Calculated properties

formula	space group	case	theory	remark	result
tetragonal Pd5ZnSe	P4/mmm	Co atom occupying a Pd lattice site (12-fold site), 1/20 substitution	PBEsol	-	density of states within about 0.4 eV of the Fermi level 0.479 states/eV per atom; spin polarisation near the Fermi level -30.97 %; net spin moment of the cell 1.485 μB; largest spin moment on one atom 1.641 μB
tetragonal Ba2AuSb	P4/mmm	Sr atom occupying a Ba lattice site, x_Sr = 25%	WC	-	density of states within about 0.4 eV of the Fermi level 0.390 states/eV per atom
trigonal Au2Ag7	P-31m	-	HSE06	doubtful	density of states within about 0.4 eV of the Fermi level 0.263 states/eV per atom
hexagonal La5CuBi3	P6_3/mcm	Hf atom occupying a La lattice site (8-fold site), 1/20 substitution	HSE06	doubtful: a missing or small moment may come from starting with too little spin, or none	density of states within about 0.4 eV of the Fermi level 0.816 states/eV per atom
trigonal CaPdIn	P31m	-	PBEsol	-	density of states within about 0.4 eV of the Fermi level 0.500 states/eV per atom
trigonal TaSn3S8	P-3m1	neutral Ta-on-Sn antisite (site 1 of 2), 36-atom host supercell	LDA	-	density of states within about 0.4 eV of the Fermi level 0.225 states/eV per atom
triclinic Sr3CuSn3	P-1	Ba atom occupying a Sr lattice site (14-fold site), 1/12 substitution	HSE06	-	density of states within about 0.4 eV of the Fermi level 0.271 states/eV per atom
orthorhombic Ti5Ge3	Fmmm	neutral Ge-on-Ti antisite (14-fold site), 32-atom host supercell	r2SCAN	-	density of states within about 0.4 eV of the Fermi level 0.859 states/eV per atom
Sc3Pt2Au	P4/mmm	Pd substituting for Pt, 1 in 8	HSE06	-	density of states within about 0.4 eV of the Fermi level 0.454 states/eV per atom
rhombohedral Pd4In3	R-3	Pb atom occupying an In lattice site, 1/12 substitution	HSE06	-	density of states within about 0.4 eV of the Fermi level 0.268 states/eV per atom
monoclinic Ag4TeSe3S2	Cm	-	WC	-	density of states within about 0.4 eV of the Fermi level 0.473 states/eV per atom
YAu8Al4	C2/m	-	LDA	-	density of states within about 0.4 eV of the Fermi level 0.343 states/eV per atom
orthorhombic ZrTi3N2	Amm2	-	AM05	-	density of states within about 0.4 eV of the Fermi level 0.546 states/eV per atom
tetragonal Ca2Ni4ZnP3	P-4m2	-	rev-vdW-DF2	-	density of states within about 0.4 eV of the Fermi level 0.534 states/eV per atom
rhombohedral SnSiGe2	R3m	-	PBEsol	-	density of states within about 0.4 eV of the Fermi level 0.087 states/eV per atom
NbSe2	P63/mmc	Ru substituting for Nb (site 2 of 2), 1 in 16	GFN1-xTB (tight binding)	doubtful: it relaxed to a cell whose proportions differ from the given one's by over 8%	density of states within about 0.4 eV of the Fermi level 0.912 states/eV per atom
trigonal Ba3LaFe2O9	P-3m1	neutral Ba-site vacancy (12-fold site), 30-atom host supercell	r2SCAN+rVV10	-	density of states within about 0.4 eV of the Fermi level 0.179 states/eV per atom; spin polarisation near the Fermi level -0.80 %; net spin moment of the cell 12.73 μB; largest spin moment on one atom 2.645 μB
HfNbZr2Ti4As4	Amm2	-	AM05	-	density of states within about 0.4 eV of the Fermi level 0.646 states/eV per atom
triclinic Sc6SbAs3S2	P-1	neutral interstitial N, 36-atom host supercell	PBEsol	-	density of states within about 0.4 eV of the Fermi level 0.308 states/eV per atom
La2Ni3RhGe4	C222	As substituting for Ge (site 1 of 3), 1 in 12	r2SCAN	-	density of states within about 0.4 eV of the Fermi level 0.594 states/eV per atom
hexagonal YScB4	P6/mmm	neutral Y-site vacancy, 24-atom host supercell	rev-vdW-DF2	-	density of states within about 0.4 eV of the Fermi level 0.287 states/eV per atom
tetragonal ScZr2Fe	P4mm	Hf atom occupying a Zr lattice site (13-fold site), 1/16 substitution	r2SCAN+SOC	-	density of states within about 0.4 eV of the Fermi level 0.829 states/eV per atom
triclinic Zr3Ta4C7	P1	neutral Ta-site vacancy (site 3 of 4), 42-atom host supercell	r2SCAN+SOC	-	density of states within about 0.4 eV of the Fermi level 0.237 states/eV per atom
D019 MoCo3	P63/mmc	-	optB86b-vdW	-	density of states within about 0.4 eV of the Fermi level 0.912 states/eV per atom; spin polarisation near the Fermi level -1.76 %; largest spin moment on one atom 0.328 μB
hexagonal MgIn2P2	P6_3/mmc	Sn atom occupying a P lattice site, 1/16 substitution	HSE06	-	density of states within about 0.4 eV of the Fermi level 0.095 states/eV per atom
CoPtSe4	-	Ga atom occupying a Co lattice site in a sheet, 1/6 substitution	LDA	-	density of states within about 0.4 eV of the Fermi level 0.815 states/eV per atom
triclinic Y6Ge2SbSe3	P-1	-	LDA	-	density of states within about 0.4 eV of the Fermi level 0.230 states/eV per atom
monoclinic Pd2AuAg2In2	C2/m	neutral interstitial B, 28-atom host supercell	HSE06	-	density of states within about 0.4 eV of the Fermi level 0.241 states/eV per atom
rhombohedral Zr3Ag3S8	R-3m	-	HSE06	-	density of states within about 0.4 eV of the Fermi level 0.249 states/eV per atom
monoclinic Ru2Ag3Cu3	C2/m	-	PBEsol	-	density of states within about 0.4 eV of the Fermi level 0.745 states/eV per atom
monoclinic In6BiSb2Se3	C2/m	-	WC	-	density of states within about 0.4 eV of the Fermi level 0.339 states/eV per atom
monoclinic Nb3MoCo8	Cm	neutral Nb-on-Co antisite (site 6 of 6), 36-atom host supercell	r2SCAN	-	density of states within about 0.4 eV of the Fermi level 1.317 states/eV per atom